formula; space group; system; functional; remark; result
rock-salt TaC; -; (001) surface plane, film 13.4 angstroms in thickness; DFT (PBE); -; density of states N(E) averaged over approximately E_F ± 0.2 eV 0.277 states/eV per atom
TiNbO4; I-4m2, no. 119; -; DFT (PBE); -; "density of states N(E) averaged over approximately E_F ± 0.2 eV 0.582 states/eV per atom; spin polarization near E_F 72.09 %; largest local magnetic moment (spin contribution) 0.356 μB"
ThCr2Si2-type BaNi2As2; -; (101) surface plane, film 11.6 angstroms in thickness; PW91; -; density of states N(E) averaged over approximately E_F ± 0.2 eV 0.690 states/eV per atom
AuCuSnBi; P3m1, no. 156; (11-20) surface plane, film 4.4 angstroms in thickness; DFT (r2SCAN); -; density of states N(E) averaged over approximately E_F ± 0.2 eV 0.328 states/eV per atom
D019 Mg0.25Cd0.75; P6_3/mmc, no. 194; (0001) surface plane, film 10.1 angstroms in thickness; DFT (r2SCAN); doubtful; density of states N(E) averaged over approximately E_F ± 0.2 eV 0.259 states/eV per atom
HfTa2Si6; C222; (001) surface, 13.3 Å film; DFT (r2SCAN); -; density of states N(E) averaged over approximately E_F ± 0.2 eV 0.452 states/eV per atom
HfMoN2; P-6m2, no. 187; (11-20) surface plane, film 5.9 angstroms in thickness; DFT (PBEsol); -; density of states N(E) averaged over approximately E_F ± 0.2 eV 0.898 states/eV per atom
Mn3Ir; -; (0001) surface slab, thickness ~8 Å, Al replacing the outermost Mn atoms; DFT (PBE); -; density of states N(E) averaged over approximately E_F ± 0.2 eV 0.850 states/eV per atom